| Compound | Symmetry | Case | Theory | Remark | Result |
|---|---|---|---|---|---|
| PbSi3C2Ge2 | No. 156 | - | GFN1-xTB (tight binding) | - | bulk modulus K 94 GPa |
| Hg3Cd3Mg2Te8 | No. 16 | - | PET-OMAD-S+D3(BJ) (machine-learned potential) | without LO-TO splitting | top zone-centre optical mode 266 cm^-1 |
| half-Heusler PtScSb | - | - | r2SCAN | without LO-TO splitting | top zone-centre optical mode 228 cm^-1 |
| NiWSi | No. 38 | - | PBE | - | lattice constant a 7.670 angstrom; b-axis length 4.846 angstrom; unit-cell edge length c 8.096 angstrom; density ρ 11.95 g/cm³; average nearest-neighbor distance ⟨dNN⟩ 2.431 angstrom; min. W–1NN distance 2.690 angstrom |
| TiTa5C6 | No. 12 | biaxial ε∥ = +3%, (001) plane | r2SCAN | - | lattice constant a 16.82 angstrom; b-axis length 3.244 angstrom; unit-cell edge length c 5.373 angstrom; density ρ 12.38 g/cm³; average nearest-neighbor distance ⟨dNN⟩ 2.244 angstrom; min. Ti–1NN distance 2.244 angstrom |
| Mn2FeO3 | P2/m | -2.25% biaxial strain in the (001) plane, other dimensions held | PBE | - | density of states N(E) averaged over approximately EF ± 0.4 eV 0.688 states/eV per atom; degree of spin polarisation around EF -16.71 %; maximum spin magnetic moment on a single atom 4.269 Bohr magnetons; strain energy 10.63 meV per atom; average in-plane normal stress (+ tensile, − compressive) -6.719 GPa |
| SnPI | No. 156 | - | vdW-DF2 | - | density of states N(E) averaged over approximately EF ± 0.2 eV 0.245 states/eV per atom; average Fermi velocity 2.898 10⁵ m/s |
| GaAlP2 | R3m | +1.5% uniaxial strain along [1-100] | PET-OMAD-S (machine-learned potential) | - | volume 20.4 Å³/atom |